{"formula": "excess Pd atom in non-crystalline Pd80Si20", "case": "initially placed in the largest voids and relaxed, averaged over sites", "xc": "RPBE on r²SCAN geometries", "remark": "not checked against measurements; a learned potential made the glass", "solution energy with bulk palladium as the reference state [eV]": 0.41}
{"formula": "TiSi2 (titanium disilicide)", "sg": "No. 63", "case": "Ir_Ti defect", "xc": "optB86b-vdW on r²SCAN geometries", "remark": "not checked against measurements", "solution energy of Ir relative to bulk Ir and bulk Ti [eV]": 2.41}